First-principles data

PET-OMat-S (machine-learned potential) gives the (11-20) surface of BeZn3S3Se in P3m1 (7.5 Å film) a surface formation energy of 0.2 J/m^2.
r2SCAN gives the (100) surface of Ca2Au2Pb in P4/mbm (7.9 Å film) (remark: doubtful: it includes the strain energy of another functional's geometry) a surface formation energy of 0.8 J/m^2.
PBE predicts that the (101) ordered Na2S0.5Se0.5 surface in P4/mmm (slab thickness = 15.3 Å) (remark: doubtful: it includes the strain energy of another functional's geometry) has a surface formation energy of 0.2 J/m^2.
PBEsol predicts that the (10-10) Bi2Se surface in P-3m1 (slab thickness = 3.6 Å) has a surface formation energy of 0.4 J/m^2.
MEAM (force field) gives the (010) MgAl5 surface in C2/m (slab thickness = 7.3 Å) a surface formation energy of 0.8 J/m^2.
r2SCAN predicts that the (100) Zr3Ta2C5 surface in R-3m (slab thickness = 11.2 Å) (remark: doubtful: it includes the strain energy of another functional's geometry) has a surface formation energy of 4.3 J/m^2.
revPBE gives the (11-20) 2H-AlN surface (slab thickness = 6.2 Å) (remark: doubtful: it includes the strain energy of another functional's geometry) a surface formation energy of 2.1 J/m^2.
PW91 predicts that the (010) marcasite-type FeP2 surface (slab thickness = 11.3 Å) (remark: doubtful: it includes the strain energy of another functional's geometry) has a surface formation energy of 1.7 J/m^2.
LDA predicts that the (001) surface of anhydrite (CaSO4) in Cmcm (7.0 Å film) (remark: doubtful: it includes the strain energy of another functional's geometry) has a surface formation energy of 0.5 J/m^2.
PW91 gives the (100) NiCu4 surface in C2/m (slab thickness = 7.1 Å) (remark: doubtful: it includes the strain energy of another functional's geometry) a surface formation energy of 2.0 J/m^2.
LDA predicts that the (110) SnPbS2 surface in P4/mmm (slab thickness = 8.8 Å) has a surface formation energy of 0.4 J/m^2.
SevenNet-l3i5+D3(BJ) (machine-learned potential) gives the (010) ordered MgSe0.75Te0.25 surface in Cm (slab thickness = 4.3 Å) a surface formation energy of 0.5 J/m^2.